Computed values

## Tl<sub>3</sub>TbAc<sub>2</sub>Te<sub>6</sub> (C2/m)
r2SCAN+rVV10 results
energy of formation: -1.3 eV per atom

## CaSc<sub>2</sub>Ni<sub>2</sub> (P4/mbm)
r²SCAN results
mean Bader charge (Ca): 1.11 e
mean Bader charge (Sc): 1.35 e
mean Bader charge (Ni): -1.91 e

## AgGa<sub>3</sub>(BO<sub>3</sub>)<sub>4</sub> (R32)
r²SCAN results
field gradient Vzz (Ag): 7.84 ×10²¹ V/m²
field gradient's asymmetry (Ag): 0.00
field gradient Vzz (Ga): -1.25 ×10²¹ V/m²
field gradient's asymmetry (Ga): 0.96
quadrupole coupling size (Ga): 5.16 MHz
highest NQR line (Ga): 2.95 MHz

## CaHf4Ir5 (P4/mmm)
r²SCAN results
reflectance (450 nm): 34 %
reflectance (550 nm): 38 %
reflectance (633 nm): 49 %
reflectance (650 nm): 51 %